Computed values

| compound | space group | system | lab value | method | bulk modulus B [GPa] |
|---|---|---|---|---|---|
| TaFeB | P-62m | - | - | DFT-PBE | 270 |
| monoclinic Y4Pt3Hg | Pm, no. 6 | - | - | DFT-r2SCAN | 99 |
| trigonal Sr3C6Se2I2 | P-3m1, no. 164 | - | - | r²SCAN+rVV10 | 53 |
| ZrNb2Ge2 | P4/mbm | - | - | DFT-r2SCAN | 168 |
| α-MoSi2 | I4/mmm | - | bulk modulus = 188.7 GPa (tetragonal, 298 K, about 95% dense, 5.966 g/cc) | DFT-PBE | 206 |
| tetragonal Pd2Si | I4/mmm, no. 139 | nonmagnetic calculation | - | DFT-r2SCAN | 176 |
| hexagonal NaHg2O2I | P6_222, no. 180 | - | - | r²SCAN+rVV10 | 43 |
| rhombohedral NaLiTa2O6 | R3, no. 146 | nonmagnetic calculation | - | DFT-r2SCAN | 89 |
| rhombohedral Rb5AuP2 | R-3m, no. 166 | - | - | r²SCAN+rVV10 | 22 |
| Y2CBr | I41/amd | - | - | DFT-r2SCAN | 83 |
| hexagonal Ta5BAs3 | P6_3/mcm, no. 193 | - | - | DFT-PBE | 190 |
| cubic HoS | Fm-3m, no. 225 | - | - | DFT-r2SCAN | 108 |
| rhombohedral CsRb2Au3Bi2 | R-3m, no. 166 | - | - | r²SCAN+rVV10 | 21 |
| cubic K3Au3Bi2 | I-43m, no. 217 | - | - | r²SCAN+rVV10 | 25 |
| tetragonal UPdGa5 | P4/mmm, no. 123 | - | - | DFT-r2SCAN | 99 |
| tetragonal CaCo2Ge2 | I4/mmm, no. 139 | - | - | DFT-r2SCAN | 105 |